compound & space group & system & functional & remark & E$_{vac}$ − E$_{VBM}$ [eV] & expt. \\
\hline
SrTcO3 & C2/m & (100) surface, 12.2 Å film & SOGGA & - & 3.33 & - \\
GaKH$_2$(001) & Cmcm & 4.5 Å film & r2SCAN-L & - & 3.22 & - \\
Cs$_3$Cl$_2$Br(11$\bar{2}$0) & P$\bar{3}$m1 & 12.4 Å film & DFT (LDA) & - & 5.48 & - \\
ordered Mg$_{0.4}$Zn$_{0.6}$S(100) & I$\bar{4}$m2 & 5.8 Å film & DFT (LDA) & - & 5.85 & - \\
Cs2TlRuF6 & Fm-3m & (110) surface, 13.0 Å film & DFT (r2SCAN) & - & 3.93 & - \\
TlKSe$_3$(110) & Cmc2$_1$ & 6.0 Å film & TASK & - & 4.30 & - \\
SnNa$_4$Se$_4$(101) & P$\bar{4}$2$_1$c & 10.8 Å film & PBEsol+D3(BJ) & - & 4.70 & - \\
ordered MoS$_{0.5}$Te$_{1.5}$ & - & nanosheet & DFT (PBEsol) & doubtful & 5.23 & - \\
AlSc$_6$N$_7$(100) & C2/m & 9.8 Å film & DFT (PBEsol) & - & 3.53 & - \\
CdAuRbS$_2$(001) & Pcca & 10.4 Å film & DFT (PBEsol) & - & 3.73 & - \\
MgBa$_2$F$_6$ & - & (100)-oriented film, about 8 Å thick (on the ordered crystal's own axes) & DFT (LDA) & - & 7.22 & - \\
LiH$_2$N & C2/c & nanosheet, 1 layer & rVV10 & - & 4.52 & - \\
NbS$_2$Br$_2$ & C2/m & nanosheet, 3 layers & MVS & - & 5.93 & - \\
alpha-vanadia(100) & - & 5.3 Å film & hybrid DFT (HSE06) & - & 9.64 & - \\
Na4LiI5 & Immm & (001) surface, 11.2 Å film & DFT (PBEsol) & - & 5.59 & - \\
HfSSe & C2/c & nanosheet, 2 layers & r2SCAN+D3(BJ) & - & 6.21 & - \\
IrSbP(010) & P2$_1$/c & 12.3 Å film & DFT (LDA) & - & 5.12 & - \\
Hg$_2$BeTe$_3$(100) & Cmc2$_1$ & 13.1 Å film & hybrid DFT (HSE06) & - & 5.42 & - \\
HfNAt & - & nanosheet & DFT (r2SCAN) & - & 5.35 & - \\
iron tetraphosphide (FeP$_4$) & C222$_1$ & (110) face, 8.9 Å film & DFT (LDA) & - & 5.50 & - \\
ordered Hf$_{0.4}$Zr$_{0.2}$Ti$_{0.4}$S$_2$ & C2/m & nanosheet, 2 layers & SOGGA & - & 6.06 & - \\
RbScTe2 & R-3m & (11-20) surface, 8.5 Å film & hybrid DFT (HSE06) & - & 4.73 & - \\
ScSr$_2$SbO$_6$ & - & (010)-oriented film, about 11 Å thick, with S for the outermost O & DFT (r2SCAN) & - & 6.69 & - \\
dilithium hexafluorozirconate (Li$_2$ZrF$_6$) & P$\bar{3}$1m & (10$\bar{1}$1) face, 6.3 Å film & hybrid DFT (HSE06) & - & 11.50 & - \\
SrCoRuGe2 & I-4m2 & (100) surface, 8.2 Å film & hybrid DFT (HSE06) & - & 4.19 & - \\
Co$_2$NbScSb$_2$(110) & Pmn2$_1$ & 11.3 Å film & SOGGA & - & 3.91 & - \\
B3 aluminium arsenide(110) & - & 6.0 Å film & DFT (r2SCAN) & - & 5.60 & AlAs (F-43m): ionisation energy = 6 eV \\
Mg$_3$S$_2$Se(010) & Immm & 10.6 Å film & TASK & - & 5.23 & - \\
In2SeS & P63mc & sheet, 2 layers & r2SCAN+D3(BJ) & - & 6.04 & - \\
BaLaCuS3 & P21/m & (010) surface, 4.1 Å film & DFT (r2SCAN) & - & 4.24 & - \\
Cd$_2$MgCl$_6$ & - & nanosheet & DFT (LDA) & - & 8.13 & - \\
CaSn2Te3 & P-3m1 & (10-10) surface, 11.6 Å film & r2SCAN+rVV10 & - & 4.93 & - \\